First-principles data

When Pb2UO5 (#15) is calculated with r²SCAN, the electron effective mass along the c axis is 14 mₑ.

We ran r2SCAN+rVV10 on K2RhBr5 (#63) and found that its electron effective mass along the c axis is 0.38 mₑ, its electron mass parallel to the b-axis is 4.6 mₑ and its a-axis electron effective mass is 4.7 mₑ.